At the r2SCAN+U level, MnVO4 in Imma, No. 74 shows a MFP above which phonons contribute half of κL at 300 K from the Boltzmann transport equation with r²SCAN+U of 28.8 nm and a r2SCAN+U BTE 4ph share of heat-carrying phonon scattering at T = 300 K of 11.1 %.
According to r2SCAN+U, MnSiO3 clinopyroxene has a MFP above which phonons contribute half of κL at 300 K from the Boltzmann transport equation with r²SCAN+U of 17.5 nm and a r2SCAN+U BTE 4ph share of heat-carrying phonon scattering at T = 300 K of 11.1 %.
At the r2SCAN+U level, CaVO2 in R-3m, No. 166 shows a MFP above which phonons contribute half of κL at 300 K from the Boltzmann transport equation with r²SCAN+U of 50.5 nm, a r2SCAN+U BTE 4ph share of heat-carrying phonon scattering at T = 300 K of 5.0 % and a gain in phonon thermal conductivity at 300 K with a single isotope per element (r2SCAN with a Hubbard U) of 2.47 %.
At the r2SCAN+U level, Ba2Cu(AsO4)2 in C2/m shows a MFP above which phonons contribute half of κL at 300 K from the Boltzmann transport equation with r²SCAN+U of 13.9 nm and a r2SCAN+U BTE 4ph share of heat-carrying phonon scattering at T = 300 K of 17.8 %.
According to r2SCAN+U, FeAlO3 in R-3 has a MFP above which phonons contribute half of κL at 300 K from the Boltzmann transport equation with r²SCAN+U of 57.5 nm and a r2SCAN+U BTE 4ph share of heat-carrying phonon scattering at T = 300 K of 3.8 %.
According to r2SCAN+U, Ni4Nb2O9 in P-3c1, No. 165 has a MFP above which phonons contribute half of κL at 300 K from the Boltzmann transport equation with r²SCAN+U of 55.5 nm and a r2SCAN+U BTE 4ph share of heat-carrying phonon scattering at T = 300 K of 5.8 %.
According to r2SCAN+U, Zn3CoFe8O16 in P-4m2, No. 115 has a MFP above which phonons contribute half of κL at 300 K from the Boltzmann transport equation with r²SCAN+U of 201.1 nm and a r2SCAN+U BTE 4ph share of heat-carrying phonon scattering at T = 300 K of 4.5 %.
According to r2SCAN+U, NiTeO3 in Pnma has a MFP above which phonons contribute half of κL at 300 K from the Boltzmann transport equation with r²SCAN+U of 28.2 nm and a r2SCAN+U BTE 4ph share of heat-carrying phonon scattering at T = 300 K of 4.4 %.